DFT results

1. tetragonal ErIr₂Si₂ (space group I4/mmm): PBEsol formation energy -1.09 eV per atom